HISS predicts that a C dangling bond (backed by three Si) near the interface of SiO2 on the polar faces of 4H-SiC (model 2) (1.0 Å into the 4H-SiC from interface 2, the C face, (000-1), of 4H-SiC against SiO2, Fermi level at the VBM of 4H-SiC, against H2 molecules) (remark: one site in one model; not checked against measurements) has a defect formation energy from the H-passivated site, charge state +1 of 2.38 eV, a defect formation energy from the H-passivated site, charge state 0 of 2.14 eV and a defect formation energy from the H-passivated site, charge state -1 of 4.13 eV.
HISS predicts that an O DB back-bonded to one Si near SiO₂/Si(001), structure model 3 (5.4 Å into a-SiO₂ from interface 1, EF = E_VBM(Si), H₂ molecule reference) (remark: one site in one model; not checked against measurements) has a defect formation energy from the H-passivated site, charge state 0 of 3.19 eV and a defect formation energy from the H-passivated site, charge state -1 of 3.37 eV.
HSE06 predicts that an N dangling bond bonded to two Ga and one Al, close to the interface of Si₃N₄ on polar Al₀.₂₅Ga₀.₇₅N faces (in Al₀.₂₅Ga₀.₇₅N, 1.0 Å from interface 2 (Si₃N₄ on N-face Al₀.₂₅Ga₀.₇₅N(0001̄)), EF at the Al₀.₂₅Ga₀.₇₅N VBM, referenced to molecular H₂) (remark: one site in one model; the defect moves or rebonds away from this site; not checked against measurements) has a defect formation energy from the H-passivated site, charge state +1 of -0.15 eV and a defect formation energy from the H-passivated site, charge state -1 of 3.04 eV.
HISS predicts that a Si dangling bond (two O neighbors and one Si neighbor) near the interface between SiO₂ and Si₀.₇₅Ge₀.₂₅(110) pseudomorphically strained to Si (1.4 Å into the amorphous SiO2 from interface 1, Fermi level at the VBM of Si0.75Ge0.25, against H2 molecules) (remark: one site in one model; not checked against measurements) has a defect formation energy from the H-passivated site, charge state +1 of 1.13 eV, a defect formation energy from the H-passivated site, charge state 0 of 1.62 eV and a defect formation energy from the H-passivated site, charge state -1 of 3.21 eV.